DFT results

## TiN(111) with a complete NH monolayer at the would-be N positions, surface Ti atom (bonded to 3 N, and to 2 Cl of the adsorbate; 1.0 Å above the adsorbate-free surface's top heavy atom) beside reacted Cl2 (split into 2 × Cl (on Ti)), surface coverage 1.08 nm⁻²
r2SCAN+rVV10 results
remark: an idealized termination; other products may be lower
shortest Ti-N bond distance: 1.89 angstrom
Ti-N bond length (max): 2.01 angstrom
smallest r(Ti–Cl) to the adsorbed species: 2.38 angstrom
longest Ti–Cl bond length to the adsorbate: 2.39 angstrom